Simulation summary

[HSE06] substitutional P at a Si dangling-bond site back-bonded to three N atoms near the SiO2/Si3N4 interface, 2.0 Å into the a-Si3N4 from interface 1 (remark: one site in one model; the glass itself may hold the carrier; this method missed its lab check): Fermi level above the amorphous Si3N4 VBM at which charge states +1 and 0 have equal formation energy = 0.19 eV
[r2SCAN+rVV10] initially bare NiSi(010) surface (Pnma, shortest axis b) at an adsorbed Cl coverage of 7.1 nm⁻², lateral cell area of 1.13 nm² (remark: a rebuilt layer, which a real surface needn't reach; the starting surface has a lower form): mean Bader charge before modification of surface Si bonded to 1 Cl of the added atoms = 0.29 e, post-modification mean Bader charge of surface Si bound to 1 added Cl = 1.05 e, bond distance before modification, averaged over the intact back bonds to the Ni and Si neighbors of surface Si that goes on to bind 1 added Cl = 2.378 Å, modified-surface average length of uncleaved back bonds to nickel and silicon, for surface silicon bound to 1 of the introduced chlorine atoms = 2.341 Å
[RPBE] Al2Ca (space group Fd-3m), point defect Ca_i (remark: the same calculation in r2SCAN missed its lab check on diffusion in compounds; its lowest form is Ca on Al's site plus Al interstitial; a lower path may exist): diffusion barrier = 1.09 eV, activation enthalpy of diffusion, ΔHf + ΔHm, at stoichiometry and 300 °C = 4.93 eV, migration barrier Em (reference: lowest metastable intermediate on the minimum-energy path) = 0.06 eV
[r2SCAN+rVV10] t-Hf0.5Zr0.5O2:Sc (P42/nmc) with 6.25% Sc on the cation sublattice and 1.56% charge-compensating V_O on the O sublattice, lattice-matched to the polar phase's (111) plane under +2% biaxial strain, own minimum-energy orientation, cation disorder from a single Hf15Zr15Sc2O63 SQS (remark: not checked against measurements; the tetragonal cell is distorted, and is tetragonal only on average): orientationally averaged ε∞ = 4.85